DFT results

[PW91] AuScO2 [R-3m]: formation energy from the elements = -2.36 eV atom⁻¹
[DFT (LDA)] Cs2ZrF4Br2 [P4/mmm], -1% uniaxial strain along [001] (remark: doubtful: it includes the strain energy of another functional's geometry): ΔE vs. the undeformed cell = -2.369 meV atom⁻¹
[DFT-PBE] tetragonal ordered Hf0.75Zr0.25O2 [I-42m], biaxial ε_∥ = -2.4%, (100) plane: volume = 10.9 Å^3/atom
[DFT-PBE] hexagonal ordered Ta0.5Nb0.5C [P-6m2]: DOS near E_F (about ±0.2 eV) = 0.400 states/eV per atom, Fermi-surface average of v_F = 4.421 10⁵ m/s
[DFT (LDA)] SnGe2O6 [C222]: effective mass of electrons = 0.39 m_0
[DFT-PBE] MnGa2S4, sheet: a = 3.732 Å, ⟨d_NN⟩ = 2.349 Å, geometric thickness (center to center of the outermost atoms) = 9.200 Å, minimum first-shell distance around Mn = 2.316 Å, distance from manganese to the furthest atom in its first coordination sphere = 2.425 Å
[rev-vdW-DF2] 3C-SiC: calculated E_g (direct) = 4.567 eV [lab value: smallest direct gap 6.0 eV (3C, 298 K)]
[PET-OMat-S (machine-learned potential)] orthorhombic titanium niobium oxide (TiNbO4) [Cmmm]: volume = 11.5 Å^3/atom
[DFT-PBEsol] tetragonal strontium iron tin oxide (Sr2FeSnO6) [P4/mmm]: formation energy from the elements = -2.17 eV atom⁻¹
[GFN1-xTB (tight binding)] trigonal Ga3PAs2 [P3m1], biaxial ε_∥ = +0.75%, (0001) plane (remark: without LO-TO splitting): highest Γ-point phonon frequency = 311 cm^-1
[DFT-PBEsol] In [I4/mmm]: elastic tensor component C44 = 12.35 GPa [lab value: C44 6.52 GPa (tetragonal, single crystal)]
[DFT-PBEsol] trigonal In4GaAs3N8 [P3m1]: DOS near E_F (about ±0.4 eV) = 0.124 states/eV per atom